With r2SCAN, of the electrons alone, at long wavelengths, we obtain for YB3O6 (space group No. 72) a refractive index of 1.750 and a birefringence of 0.042. Calculations on Li4HfTe2I4 (space group No. 10) with r2SCAN, of the electrons alone yield a refractive index of 2.448 and a birefringence of 0.687. Calculations on NaLi5As2 (space group No. 123) with r2SCAN, of the electrons alone, at long wavelengths yield a refractive index of 2.670 and a birefringence of 0.002. Calculations on weberite-type Sm3NbO7 (space group No. 20) with r2SCAN, of the electrons alone, at long wavelengths yield a refractive index of 2.119 and a birefringence of 0.045. Calculations on Ba2ScSbO6 (space group No. 225) with r2SCAN, of the electrons alone, at long wavelengths yield a refractive index of 2.049 and a birefringence of 0.000. With r2SCAN, of the electrons alone, at long wavelengths, we obtain for NaBeBN2 (space group No. 69) a refractive index of 1.921 and a birefringence of 0.364. Calculations on La3Cu3P4 (space group I-43d) with r2SCAN, of the electrons alone, at long wavelengths yield a refractive index of 4.017 and a birefringence of 0.000. Calculations on K2TlAlTe4 (space group No. 121) with PBEsol, of the electrons alone yield a refractive index of 2.999 and a birefringence of 0.590. Calculations on BiSbS3 (space group No. 160) with r2SCAN, of the electrons alone, at long wavelengths yield a refractive index of 3.490 and a birefringence of 1.227. With r2SCAN, of the electrons alone, we obtain for pyrite-type OsS2 a refractive index of 3.826 and a birefringence of 0.000. With r2SCAN, of the electrons alone, at long wavelengths, we obtain for V4MoO13 (space group No. 1) a refractive index of 2.271 and a birefringence of 0.480. Calculations on Cu3P (space group No. 221) with r2SCAN, of the electrons alone, at long wavelengths yield a refractive index of 2.980 and a birefringence of 0.000. With r2SCAN, of the electrons alone, at long wavelengths, we obtain for Ba3Ce2O7 (space group No. 36) a refractive index of 2.131 and a birefringence of 0.031. In the lab, MgSO4 (Cmcm) shows a refractive index of 1.56 (orthorhombic, at 589 nm, single value). Calculations on MgSO4 (space group No. 63) with r2SCAN, of the electrons alone, at long wavelengths yield a refractive index of 1.583 and a birefringence of 0.013. With r2SCAN, of the electrons alone, at long wavelengths, we obtain for Li2SrGeO4 (space group No. 121) a refractive index of 1.755 and a birefringence of 0.022. In experiments on BaO (Fm-3m), the refractive index is 1.98 (at 589.3 nm, 293 K). Calculations on NiAs-type BaO (space group No. 194) with r2SCAN, of the electrons alone, at long wavelengths yield a refractive index of 2.044 and a birefringence of 0.046.